Computed values

DFT (PBEsol) predicts that the band of the symmetric C-H stretch of CH3 bonded to N (the lower in wavenumber of 2 such; 2 modes per cell) at the reacting site after the step SiMe2(NMe2)2 → SiMe2(NMe2)* + NMe2* on bare (-111) surface of monoclinic HfO2 (simulation cell of 1.3 nm²) (remark: not checked against measurements; the product may have lower forms) has an infrared intensity per cell for polarization perpendicular to the surface of 53 km/mol.

r2SCAN+rVV10 gives the band of the Si-Si stretch of SiH bonded to two Cl and Si (mixed with the symmetric Si-Cl stretch of Cl bonded to Si; motion of the slab's own bonds; one mode per cell) at the reacting site after the step SiH2Cl2(g) → SiHCl2* + H* (at the two atoms of one dimer (bare Si and bare Si)) on clean Si(001)-(2×1) surface (simulation cell of 2.4 nm²) (remark: not checked against measurements; the product may have lower forms) an infrared intensity per cell for polarization perpendicular to the surface of 6.6 km/mol.

r2SCAN+rVV10 gives the band of the symmetric Si-C stretch of CH3 bonded to Si (one mode per cell) at the reacting site after the step SiMe3(NMe2) → SiMe3* + NMe2* on bare monoclinic ZrO2(-111) (1.3 nm² cell) (remark: not checked against measurements; the product may have lower forms) an infrared intensity per cell for polarization perpendicular to the surface of 0.3 km/mol.

rev-vdW-DF2 gives the band of the O-H stretch of weakly hydrogen-bonded OH bonded to Si (the higher in wavenumber of 2 such; 2 modes per cell) at the reacting site before the step O-H* + SiMe3(OMe) → O-SiMe2(OMe)* + CH4 on α-cristobalite SiO2(101) with 4.9 single silanols per nm² (1.6 nm² cell) (remark: not checked against measurements) an infrared intensity per cell for polarization perpendicular to the surface of 5.0 km/mol.

r2SCAN+rVV10 predicts that the band of the C-H stretch of CH bonded to two C and Ir (the lower in wavenumber of 2 such; one mode per cell) at the reacting site after the step RuCp2 → Ru(C5H5)* + C5H5* on bare Ir(111) (1.0 nm² cell) (remark: not checked against measurements; the product may have lower forms) has an infrared intensity per cell for polarization perpendicular to the surface of 1.0 km/mol.

r2SCAN+rVV10 gives the band of the C-C stretch of CH bonded to two C and Ru (mixed with the bend of CH bonded to two C and two Ru; the 4th highest in wavenumber of 4 such; one mode per cell) at the reacting site after the step RuCp2 → C10H9Ru* + H* (RuCp2 dissociates at a C-H bond of a ring) on bare Ru(0001) (1.0 nm² cell) (remark: not checked against measurements; the product may have lower forms) an infrared intensity per cell for polarization perpendicular to the surface of 1.3 km/mol.

DFT (PBEsol) gives the band of the Zn-O stretch of O bonded to Ga, In and Zn (mixed with the In-O stretch of O bonded to Ga, In and Zn; skeletal bend at Ga bonded to five O; one mode per cell) at the reacting site before the step O-H* + O-ZnEt* → (O)2Zn* + C2H6 (earlier: ZnEt2 binds at O-H and loses Et as C2H6) on OH-terminated amorphous InGaZnO4 (6.9 OH nm⁻²) (simulation cell of 1.2 nm²) (remark: not checked against measurements; one small patch, and a learned potential made the glass; rough, from few k-points) an infrared intensity per cell, sum of the two in-plane polarizations of 140 km/mol.

DFT (PBEsol) gives the band of the rock of CH3 bonded to Si (mixed with the bend of OH bonded to two Al; the highest in wavenumber of 3 such; 3 modes per cell) at the reacting site before the step O-SiMe3* + ZnEt2 → O-ZnEt* + SiMe3Et (earlier: SiMe3(NMe2) binds at O-H and loses NMe2 as HNMe2) on hydroxylated α-Al2O3(0001) with a bridging OH density of 15.3 nm⁻² (simulation cell of 1.4 nm²) (remark: not checked against measurements; rough, from few k-points) an infrared intensity per cell, sum of the two in-plane polarizations of 200 km/mol.